DFT results

Q: What does r²SCAN give for RuIr3BeSi2 in Pnma?
A: The bulk elastic modulus is 281 GPa.

Q: What does r²SCAN give for HfZrSi in Fmmm, #69?
A: The E_form is -0.8 eV/atom.